Computed values

Pt(MeCp)Me3 adsorbed on bare RuAl(110) (molecular adsorbate, areal density 1.00 nm⁻²) was studied in rev-vdW-DF2 (remark: partly dissociated, with a bond stretched by over 18%; at best metastable, as a reacted form is lower in r2SCAN+rVV10), where its shortest bond from adsorbate Pt to surface Al equals 2.38 Å.